Computed values

(0001) Al8 C7 Zr1 surface (space group R-3m, No. 166) / r²SCAN / adsorption energy of whole CH4 in r2SCAN -0.06 eV
La5Os2O12 (space group C2/m) / r²SCAN / shear modulus 60 GPa / Young's modulus 159 GPa
Sc4SbTe3 (space group I4/mmm), (100) surface / r2SCAN+rVV10 / surface energy 0.61 J/m²
As2 La1 Pd2 (space group I4/mmm, No. 139) / r²SCAN / density 8.51 g/cm³ / energy above competing phases 24 meV/atom / cohesive energy 4.56 eV/atom / states at Fermi level 0.30 per eV per atom